Calculated properties

Ru₂CaPbO₆ in I-42m, -3% uniaxial strain along [100], other dimensions held by DFT (PBE) => avg. NN distance rNN 2.082 Å, shortest O–neighbor distance in the first coordination shell 1.981 Å, d_max from O to its first coordination shell 2.009 Å